r2SCAN run on In on As's site near the interface of Al2O3 on In-terminated InAs(001), 5.1 Å into the InAs from interface 1, the upper cation-terminated (001) face of InAs against Al2O3, at a site bonded to 4 In (remark: one site in one model; shallow levels aren't counted; a stable charge may be missing) finished: sole stable charge state within the InAs band gap = 0.00 e